Computed values

With DFT-PBEsol, we obtain for the Si₂GeN₄(010) surface (P2₁/m, #11) (film thickness 7.5 Å) (remark: doubtful: it includes the strain energy of another functional's geometry) a γ_surf of 2.54 J/m^2. Calculations on the MgHgZnTe₃(112̄0) surface (P3m1, #156) (film thickness 11.2 Å) with DFT-r2SCAN yield a γ_surf of 0.25 J/m^2. With DFT-r2SCAN, we obtain for the InAl₂P₂As(112̄0) surface (P3m1, #156) (film thickness 6.0 Å) (remark: doubtful: it includes the strain energy of another functional's geometry) a γ_surf of 0.88 J/m^2. With PET-OMat-S (machine-learned potential), we obtain for the (100) surface of HfTaSi4 (Pmma) (5.4 Å film) a γ_surf of 1.56 J/m^2.